{"compound": "Mg-Ag-In compound Mg₂Ag₂In", "space_group": "P4/mbm", "system": "Ga_In, sublattice concentration 1/6", "method": "DFT-HSE06", "remark": "doubtful: it includes the strain energy of another functional's geometry", "ΔE_sub [eV]": 0.31}
{"compound": "NdRu₂CP", "space_group": "Cmcm", "method": "PET-OMat-S (machine-learned potential)", "cell volume per atom [Å^3/atom]": 15.3}
{"compound": "Ru-Sn-Pb compound RuSnPb₇", "space_group": "P6̄", "method": "MACE-MPA-0 (machine-learned potential)", "Debye temperature (elastic) [K]": 94.30}
{"compound": "SrZn3", "space_group": "Pmmn", "system": "(100) surface, 4.3 Å film", "method": "HISS", "work function φ [eV]": 3.17}
{"compound": "potassium neodymium tungsten oxide KNdW₂O₈", "space_group": "C2/m", "method": "OFR2", "remark": "doubtful", "calculated widest gap in the density of states around E_F [eV]": 1.462, "calculated E_LUMO − E_HOMO [eV]": 1.462}
{"compound": "Nb-V-Mo-Cr compound Nb₂VMoCr₈", "space_group": "P4̄m2", "method": "TPSS", "density of states within about 0.4 eV of the Fermi energy [states/eV per atom]": 1.230}
{"compound": "MAX-phase V₂GaC", "system": "Fe_Ga, sublattice concentration 1/8", "method": "MACE-MPA-0 (machine-learned potential)", "ΔE_sub [eV]": 1.39}
{"compound": "indium fluoride In₂F₃", "space_group": "C2/m", "system": "(010) slab, 4.3 Å slab", "method": "EV93", "IP [eV]": 5.15}
{"compound": "BaRh₂GeP", "space_group": "I4mm", "method": "r²SCAN+D3(BJ)-ATM+SOC", "enthalpy of formation [eV/atom]": -1.00}
{"compound": "Ca-Y-Ag compound Ca₂YAg", "space_group": "P4mm", "system": "(110) slab, 12.9 Å slab", "method": "r²SCAN+SOC", "work function φ [eV]": 2.93}
{"compound": "Sc-Pd-Zn-Ga compound Sc₄PdZnGa₂", "space_group": "R3̄m", "system": "(112̄0) slab, 11.7 Å slab", "method": "GAM", "work function φ [eV]": 3.66}
{"compound": "La-Rh-Ga compound LaRhGa₅", "space_group": "P4/mmm", "system": "In_Ga (12-fold site), sublattice concentration 1/20", "method": "DFT-PBEsol", "density of states within about 0.4 eV of the Fermi energy [states/eV per atom]": 0.348}
{"compound": "Sr3Nb2O8", "space_group": "R-3m", "method": "DFT-r2SCAN", "effective mass of electrons [m_0]": 0.45}
{"compound": "Sr5N2S2", "space_group": "C2/m", "system": "(010) surface, 9.7 Å film", "method": "DFT-HSE06", "CBM depth below vacuum [eV]": 1.90}
{"compound": "Ba-Ir-Ga compound BaIrGa₂", "space_group": "P6₃/mmc", "system": "Zn_Ga, sublattice concentration 1/16", "method": "DFT-PBEsol", "density of states within about 0.4 eV of the Fermi energy [states/eV per atom]": 0.703}
{"compound": "(110) Ba₄SbBr₅ surface", "space_group": "C2/m", "system": "14.2 Å slab", "method": "DFT-HSE06", "CBM depth below vacuum [eV]": 2.07}
{"compound": "strontium gold silicide SrAu₆Si", "space_group": "R3̄m", "system": "(101̄0) slab, 9.7 Å slab", "method": "PET-MAD-S 1.6 (machine-learned potential)", "remark": "doubtful: the cell, or its vacuum, may be too small for this result", "surface formation energy [J/m²]": 0.60}
{"compound": "Pt-Cu compound PtCu", "space_group": "Pmc2₁", "system": "Pd_Pt (next to 9 Cu and 3 Pt), sublattice concentration 1/12", "method": "DFT-PBEsol", "ΔE_sub [eV]": 0.05}
{"compound": "CuIn₃P₂S₂", "space_group": "P4̄m2", "system": "Cl_S, sublattice concentration 1/8", "method": "DFT-PBEsol", "ΔE_sub [eV]": 0.56}
{"compound": "potassium silver hafnium sulfide KAgHfS₃", "space_group": "Cmcm", "method": "PET-OMat-S (machine-learned potential)", "enthalpy of formation [eV/atom]": -1.15}
{"compound": "ordered In₀.₆Ga₀.₄As₀.₂Sb₀.₈", "space_group": "C2", "system": "Ge_Ga (site 2 of 2), sublattice concentration 1/6", "method": "DFT-PBEsol", "calculated E_LUMO − E_HOMO [eV]": 0.000}
{"compound": "SrHN", "space_group": "Cmcm", "method": "DFT-HSE06", "calculated band gap [eV]": 2.36}
{"compound": "ordered Ta₀.₅Nb₀.₅FeB", "space_group": "Amm2", "system": "V_B⁰ (site 1 of 2), supercell of 30 atoms", "method": "DFT-PBEsol", "density of states within about 0.4 eV of the Fermi energy [states/eV per atom]": 0.510, "spin polarisation in the vicinity of the Fermi level [%]": -6.47, "cell spin magnetic moment [μ_B]": 18.47, "largest on-site spin moment [μ_B]": 2.113}
{"compound": "InGa3PAs3", "space_group": "P1", "system": "(010) surface, 6.0 Å film", "method": "optPBE-vdW", "IP [eV]": 5.24}
{"compound": "Mg2AlIn3Te8", "space_group": "C2", "method": "DFT-r2SCAN", "effective mass of electrons [m_0]": 0.18}
{"compound": "ordered In₀.₃₇₅Ga₀.₃₇₅Al₀.₂₅As", "space_group": "R3m", "system": "Al_In⁰ (site 1 of 3), supercell size: 64 atoms, reference: pure elements", "method": "DFT-HSE06", "remark": "doubtful: it includes the strain energy of another functional's geometry", "E_f [eV]": -0.67}
{"compound": "lead cadmium telluride PbCd₂Te₃", "space_group": "Pmn2₁", "method": "DFT-PBEsol", "calculated widest gap in the density of states around E_F [eV]": 1.177, "calculated E_LUMO − E_HOMO [eV]": 1.177}
{"compound": "Co-Cu-Al compound Co₅CuAl₆", "space_group": "Cmmm", "method": "DFT-r2SCAN", "density of states within about 0.4 eV of the Fermi energy [states/eV per atom]": 0.372, "spin polarisation in the vicinity of the Fermi level [%]": 30.69, "largest on-site spin moment [μ_B]": 0.783}
{"compound": "polar orthorhombic HfO₂", "space_group": "Pca2₁", "system": "In_Hf, sublattice concentration 1/8", "method": "HLE16", "cell spin magnetic moment [μ_B]": 1.002, "largest on-site spin moment [μ_B]": 0.169}
{"compound": "Ba-Rh-Au-Cu compound Ba₈RhAu₂Cu", "space_group": "P2/m", "system": "V_Au⁰, supercell size: 24 atoms, reference: pure elements", "method": "PET-OMat-S (machine-learned potential)", "E_f [eV]": 1.51}
{"compound": "palladium indium antimonide Pd₆InSb", "space_group": "P6̄m2", "system": "Nᵢ⁰, supercell of 24 atoms", "method": "OFR2", "density of states within about 0.4 eV of the Fermi energy [states/eV per atom]": 0.441}
{"compound": "ordered In₀.₂₅Al₀.₆₂₅Ga₀.₁₂₅Se₀.₅S₀.₅", "space_group": "Cm", "method": "rVV10", "remark": "doubtful", "effective mass of electrons [m_0]": 0.49}